{"compound": "ferroelectric LiNbO3", "system": "interstitial K, atoms exchanged with reservoirs of the pure elements", "method": "rev-vdW-DF2 with HSE06 band edges", "remark": "a lower state may be missing; the guest may have taken a host atom's site; not checked against measurements", "energy of defect formation with the Fermi level at the gap centre [eV]": -0.40, "thermodynamically stable charge state at EF = E_VBM + Eg/2 [e]": 1}
{"compound": "bond-breaking attack by aqueous OH⁻, with N(CH3)4⁺ present, on the Si–C bond of the low-k SiOCH model cluster Si(OH)F2–CH3", "system": "3 additional explicit water molecules, 1 M preassociated etchant, associative pathway", "method": "ωB97M-V/SMD//B3LYP-D4", "remark": "this method missed its lab check", "gas-phase electronic energy component of the Gibbs free energy of activation at 25 °C [kJ/mol]": 175.0, "implicit solvation contribution to the free energy barrier at 25 °C [kJ/mol]": -18.7, "vibrational zero-point term in the activation Gibbs energy at T = 25 °C [kJ/mol]": -17.2, "thermal enthalpy term ΔH‡_therm of the Gibbs energy of activation at 25 °C [kJ/mol]": 0.6, "entropy correction (-TΔS) to the Gibbs activation energy at 25 °C [kJ/mol]": 0.9}
{"compound": "transition state for the gas-phase protolysis reaction PtF6 + CH3OH → Pt(CH3O)F5 + HF", "system": "triplet PES, step 2/2", "method": "ωB97X-D3(BJ)", "imaginary frequency ν‡ (absolute value) [cm^-1]": 135, "net Hirshfeld charge on the first reactant moiety [e]": -0.27, "net spin population (α − β) on the first reactant moiety": 0.99}
{"compound": "gas-phase dissociative electron attachment e⁻ + P(OH)(OiPr)2 → P(OiPr)2⁻ + OH", "method": "ωB97M-V//ωB97X-D3(BJ)", "remark": "not checked against measurements", "thermodynamic threshold energy at 0 K [eV]": 3.86}
{"compound": "surface reaction CH2CO* → CH2* + CO* on the (011) face of MnP-type RhSi (lattice axes ordered b < a < c) with Si termination and 15.2 preadsorbed Si per nm²", "system": "slab area 1.58 × 10⁻¹⁴ cm² per cell", "method": "harmonic transition-state theory on r2SCAN+rVV10//rev-vdW-DF2", "remark": "the same calculation in rev-vdW-DF2 missed its lab check on clean surfaces' barriers", "decadic logarithm of the forward rate coefficient in s⁻¹ at 200 °C": -6.6, "decadic logarithm of the forward rate coefficient in s⁻¹ at 300 °C": -3.0, "decadic logarithm of the forward rate coefficient in s⁻¹ at 400 °C": -0.5, "common logarithm of the reaction probability per molecule striking the surface from the gas at 300 °C": -2.4}
{"compound": "a-SiO2 terminated by OH at an areal density of 4.1 nm⁻²", "system": "band of the antisymmetric Si-O stretch of OH bonded to Si (mixed with the bend of OH bonded to Si; one mode per cell) at the reacting site after the step O-H* + SiMe3Cl → O-SiMe3* + HCl, computational cell 1.5 nm² in area", "method": "r2SCAN+rVV10", "remark": "such values missed their lab check in r2SCAN+rVV10; one small patch, and a learned potential made the glass; the product may have lower forms", "harm. freq. [cm^-1]": 1041, "harmonic vibrational frequency upon H-to-D isotopic substitution [cm^-1]": 1002}
{"compound": "amorphous In-Ga oxide (In:Ga = 2:1)", "system": "O atom (bonded to 3 In; 3.30 Å from the defect) at an O vacancy holding one H (charge -1; as H on metal; the missing O was bonded to 4 In; nearest metals In at 2.0 Å, In at 2.2 Å, In at 2.4 Å, In at 2.6 Å and Ga at 3.4 Å)", "method": "r2SCAN meta-GGA", "remark": "such values missed their lab check; a learned potential made the glass; it may ionize in a larger cell; metals trap two of the electrons, and in HSE06 such forms are almost never as stable as charge +1; includes a lasting rearrangement of the glass", "¹⁷O quadrupolar coupling constant C_Q [MHz]": 5.51, "electric-field-gradient (EFG) asymmetry η": 0.29}
{"compound": "the gas-phase reaction Hf(N(CH3)2)3Cp + SiH(NH2)3 → HfH(N(CH3)2)3 + Si(NH2)3(cyclo[CHCHCHCHCH])", "system": "second reactant: a molecular model of a hydride on nitride; surface modeled: silicon nitride", "method": "PW6B95-D3(BJ)//ωB97X-D3(BJ)", "remark": "not checked against measurements", "enthalpy change from reactants to products at 298 K [kJ/mol]": 160.0}
{"compound": "Ga1 Sb1", "space_group": "F-43m, no. 216", "system": "[100] tensile test at a constant confining pressure of 4 GPa, other stresses relaxed, stress and strain measured from the hydrostatically compressed state", "method": "r2SCAN meta-GGA", "dilatation at 1% applied strain in tension [%]": 0.3, "dilatation at 2.5% applied strain in tension [%]": 0.8, "dilatation at 5% applied strain in tension [%]": 1.7, "dilatation at 7.5% applied strain in tension [%]": 2.7, "dilatation at 10% applied strain in tension [%]": 3.8, "dilatation at 12.5% applied strain in tension [%]": 4.9}
{"compound": "H2 on Mo(110) in the presence of preadsorbed acac (1.7 ligands/nm²)", "system": "1.75 nm² cell, acac: acetylacetonate", "method": "rev-vdW-DF2", "remark": "this method missed its lab check on clean surfaces; the search may have missed a lower arrangement of the layer", "adsorption energy E_ads (negative = bound) [eV]": -0.43}
{"compound": "amorphous In-Ga-Zn oxide (In:Ga:Zn = 3:2:1)", "system": "In atom (bonded to 5 O at 2.06 to 2.20 Å) (the lower in coupling of 2 such), defect-free, quenched sample 8", "method": "r2SCAN meta-GGA", "remark": "such values missed their lab check, which had only other elements; a learned potential made the glass; the sign means little, as η is near 1", "¹¹⁵In NQCC (C_Q) [MHz]": 174, "electric-field-gradient (EFG) asymmetry η": 0.94}
{"compound": "amorphous In-Zn oxide (In:Zn = 2:1)", "system": "O atom (bonded to 4 In; 3.68 Å from the defect) at an O vacancy (charge 0; the missing O was bonded to 3 In; nearest metals In at 1.6 Å, In at 2.0 Å, In at 2.4 Å, Zn at 3.1 Å and In at 3.5 Å)", "method": "r2SCAN meta-GGA", "remark": "such values missed their lab check; a learned potential made the glass", "¹⁷O quadrupolar coupling constant C_Q [MHz]": -1.38, "electric-field-gradient (EFG) asymmetry η": 0.62}